orthorhombic MoRhP [Pnma, orthorhombic]
functional: r²SCAN
TCR at room temperature: 0.38 % per K
volume resistivity at 77 K: 7.4 uOhm cm
8 nm wire resistivity at room temperature along the best of three axes: 54 uOhm cm
current-weighted carrier mean free path ℓ (300 K): 5.4 nm
Drude momentum relaxation time at room temperature: 15 fs
κel at room temperature from the Wiedemann–Franz relation: 12 W/(m K)

monoclinic ordered W0.25Mo0.75 [P2/m, monoclinic]
functional: PBEsol + spin-orbit coupling
TCR at room temperature: 0.38 % per K
volume resistivity at 77 K: 0.65 uOhm cm
8 nm wire resistivity at room temperature along the best of three axes: 12 uOhm cm
current-weighted carrier mean free path ℓ (300 K): 13 nm
Drude momentum relaxation time at room temperature: 13 fs
κel at room temperature from the Wiedemann–Franz relation: 130 W/(m K)

cubic Sc3SnB [Pm-3m, cubic]
functional: PBEsol + spin-orbit coupling
TCR at room temperature: 0.41 % per K
volume resistivity at 77 K: 6.8 uOhm cm
8 nm wire resistivity at room temperature along the best of three axes: 120 uOhm cm
current-weighted carrier mean free path ℓ (300 K): 9.6 nm
Drude momentum relaxation time at room temperature: 31 fs
κel at room temperature from the Wiedemann–Franz relation: 12 W/(m K)

B2 CaHg
functional: r²SCAN
TCR at room temperature: 0.34 % per K
volume resistivity at 77 K: 2.4 uOhm cm
8 nm wire resistivity at room temperature along the best of three axes: 16 uOhm cm
current-weighted carrier mean free path ℓ (300 K): 10 nm
Drude momentum relaxation time at room temperature: 10 fs
κel at room temperature from the Wiedemann–Franz relation: 68 W/(m K)